{"compound": "tetragonal MgCuGe", "space_group": "P4/nmm", "method": "DFT-PBE", "density ρ [g/cc]": 5.27, "decomposition energy (negative if stable) [meV per atom]": 1, "cohesive energy (E_coh) [eV atom⁻¹]": 3.10, "density of states at the Fermi energy [per eV per atom]": 0.30}
{"compound": "orthorhombic Sc2CoNi2Si5", "space_group": "Ibam", "method": "DFT (r2SCAN)", "density ρ [g/cc]": 4.91, "cohesive energy (E_coh) [eV atom⁻¹]": 5.27, "density of states at the Fermi energy [per eV per atom]": 0.228}
{"compound": "tetragonal FeTi3N3", "space_group": "P4/mmm", "method": "DFT (r2SCAN)", "density ρ [g/cc]": 5.79, "decomposition energy (negative if stable) [meV per atom]": 83, "cohesive energy (E_coh) [eV atom⁻¹]": 6.31, "density of states at the Fermi energy [per eV per atom]": 0.39}
{"compound": "cubic LiBH4", "space_group": "F-43m", "method": "r²SCAN+rVV10", "density ρ [g/cc]": 0.79, "cohesive energy (E_coh) [eV atom⁻¹]": 3.19, "experiment": "LiBH4 (phase not stated): density = 0.66 g/cm³ (298 K, orthorhombic)"}
{"compound": "γ′-Ni3Al", "space_group": "Pm-3m", "method": "DFT-PBE", "density ρ [g/cc]": 7.43, "decomposition energy (negative if stable) [meV per atom]": -48, "cohesive energy (E_coh) [eV atom⁻¹]": 4.86, "density of states at the Fermi energy [per eV per atom]": 0.81, "experiment": "density = 7.5 g/cm³, cohesive energy = 4.62 eV per atom (L1_2)"}
{"compound": "orthorhombic Li4MgNiSn2", "space_group": "Pmm2", "method": "DFT (r2SCAN)", "density ρ [g/cc]": 4.41, "decomposition energy (negative if stable) [meV per atom]": 28, "cohesive energy (E_coh) [eV atom⁻¹]": 2.75, "density of states at the Fermi energy [per eV per atom]": 0.31}
{"compound": "rhombohedral Ca4Mn3O7", "space_group": "R3", "method": "r²SCAN+U", "density ρ [g/cc]": 4.13, "decomposition energy (negative if stable) [meV per atom]": 22}
{"compound": "trigonal EuMgMo2N4", "space_group": "P-3m1", "method": "DFT (r2SCAN)", "density ρ [g/cc]": 8.13, "cohesive energy (E_coh) [eV atom⁻¹]": 5.26, "density of states at the Fermi energy [per eV per atom]": 0.07}